First-principles data

At the PBEsol level, S substituting for Ti at the coincidence interface of C54 TiSi2(001) with Si-terminated 3C-SiC(111) (one solute atom per 0.59 nm², matched at 3:7 surface cells, rotated by 10.7°, SiC strained by 1.6% and 1%, with a the shortest axis and c the longest) (remark: not checked against measurements; an idealized interface, with no sites tried inside the SiC; the solute relaxes over 1 Å off that site) shows a segregation energy from a substitutional site in bulk TiSi2 (negative if bound) (most stable site) of -2.61 eV.

According to RPBE, Al substituting for Ti at the coincidence interface of C54 TiSi2(001) with Ta-terminated WC-type TaN(0001) (one solute atom per 1.38 nm², matched at 7:19 surface cells, rotated by 4.2°, TaN strained by -1.2% and -1.8%, with a the shortest axis and c the longest) (remark: not checked against measurements; an idealized interface, with no sites tried inside the TaN) has a segregation energy from a substitutional site in bulk TiSi2 (negative if bound) (most stable site) of -1.85 eV.

At the PBEsol level, Mn on the Ti site at the (011) twin boundary in C54 TiSi2 (one solute atom per 1.13 nm², with a the shortest axis and c the longest) (remark: not checked against measurements) shows a segregation energy from a substitutional site in bulk TiSi2 (negative if bound) (most stable site) of -0.02 eV.

According to PBEsol, Si substituting for Ti at the metastable form of the coincidence interface of C54 TiSi2(001) with N-terminated TiN(111) (one antisite atom per 1.38 nm², matched at 7:19 surface cells, rotated by 4.2°, TiN strained by -3.1% and -3.6%, with a the shortest axis and c the longest) (remark: not checked against measurements; an idealized interface, with no sites tried inside the TiN; the clean interface may be only metastable) has a segregation energy from a substitutional site in bulk TiSi2 (negative if bound) (most stable site) of -2.37 eV.

At the r2SCAN level, substitutional Sb on the Si site at the coherent C54 TiSi2(001)/O-terminated α-quartz SiO2(0001) interface (one solute atom per 0.59 nm², matched at 1:1 surface cells, rotated by 0.1°, SiO2 strained by -2.9% and -3.4%, with a the shortest axis and c the longest) (remark: not checked against measurements; an idealized interface, with no sites tried inside the SiO2) shows a segregation energy from a substitutional site in bulk TiSi2 (negative if bound) (most stable site) of -1.07 eV.

At the RPBE+D4 level, Al substituting for Ti at the coincidence interface of C54 TiSi2(001) with two sheets of graphene (one solute atom per 0.59 nm², matched at 1:4 surface cells, rotated by 0.1°, graphene strained by -2.8% and -3.4%, with a the shortest axis and c the longest) (remark: not checked against measurements; an idealized interface, with no sites tried inside the graphene; the solute relaxes over 1 Å off that site) shows a segregation energy from a substitutional site in bulk TiSi2 (negative if bound) (most stable site) of -2.00 eV.

At the PBEsol level, Sb substituting for Si at the coincidence interface of C54 TiSi2(001) with Ru(0001) (one solute atom per 0.79 nm², matched at 1:3 surface cells, rotated by 29.9°, Ru strained by 2% and 1.4%, with a the shortest axis and c the longest) (remark: not checked against measurements; an idealized interface, with no sites tried inside the Ru) shows a segregation energy from a substitutional site in bulk TiSi2 (negative if bound) (most stable site) of -0.06 eV.

According to r2SCAN, Si substituting for Ti at the coincidence interface of C54 TiSi2(001) with bcc Ta(110) (one antisite atom per 1.18 nm², matched at 6:15 surface cells, rotated by 10.7°, Ta strained by 1.6% and 0.2%, with a the shortest axis and c the longest) (remark: not checked against measurements; an idealized interface, with no sites tried inside the Ta) has a segregation energy from a substitutional site in bulk TiSi2 (negative if bound) (most stable site) of -3.24 eV.